Simulation summary

| Compound | System | Functional | Remark | ε(-1/-2) − E_VBM, a-InGaZnO4 [eV] |
|---|---|---|---|---|
| near-interface Zn_Si in an a-SiO2/a-InGaZnO4 stack | at a depth of 1.1 Å in amorphous SiO2 from interface 1, 4-fold coordinated by O | HISS | one site in one model; a metastable level in HSE06; includes a wider rearrangement of the stack; not converged with the cell's size; the same calculation in HSE06 missed its lab check | 1.81 |